First-principles data

We ran transition-state theory on HSE06-D3(BJ)//r2SCAN+rVV10 on the reaction Ru(CO)3(tmm·H)* + H2 → RuH(CO)3(tmm·H)* + H* (with that H on an atom that held the fragment) on amorphous SiO2 with 4.1 OH per nm², carrying the product of O-H* + Ru(tmm)(CO)3 → O-Ru(CO)3(tmm·H)* (1.45 nm² cell, gas at 10 Pa) (remark: not checked against measurements; a by-product's leaving isn't counted; a product has no bond to the surface, and might desorb; one patch of a glass that a learned potential made; other bonds change too; the product can fall back, so it assumes a further step that takes 1 s; the slab has a lower form; with estimated vibrations) and found that its log10 of the net rate per site in s⁻¹, ignoring competing reactions (150 °C) is -11.8, its log10 of the net rate per site in s⁻¹, ignoring competing reactions (250 °C) is -9.0, its log10 of the net rate per site in s⁻¹, ignoring competing reactions (350 °C) is -7.1 and its log10 of the net rate per site in s⁻¹, ignoring competing reactions (450 °C) is -7.1. When a Ga atom (with a share of the trapped electrons; neighbours O at 1.88 and 1.88 Å; nearest metal Zn at 2.49 Å; 1.68 Å from the defect) at an O vacancy (charge 0; the missing O was bonded to 1 In, 1 Ga and 2 Zn; nearest metals Ga at 1.7 Å, Zn at 1.7 Å, In at 2.6 Å, Zn at 2.8 Å and Ga at 3.7 Å) in InGaZnO4 (amorphous, quench rate = 3 K/ps) is calculated with r²SCAN (remark: a learned potential made the glass), the gain of s electrons in the atom's sphere (relative to the same atom without the defect) is 0.23.